HSE06 ΔSCF on r²SCAN+rVV10 geometries run on α-cristobalite SiO2(101) with 4.9 Q³ silanols/nm², C atom (in C4H11NSi; bonded to 2 H and Si) of the adsorbed product of the step O-SiMe2(NMe2)* + H → O-SiMe(NMe2)(CH2)* + H2 (earlier: SiMe2(NMe2)2 binds at O-H and loses NMe2 as HNMe2), coverage 0.61 per nm² (remark: its lab check passed, but had no case like this; the product may have lower forms; less sure, as electrons probably drifted into a level that the hole pulls down; about the mean of a spin-split line) finished: C 1s binding energy (referenced to the vacuum level of the adsorbate-free surface, calibrated to one measured line) = 290.96 eV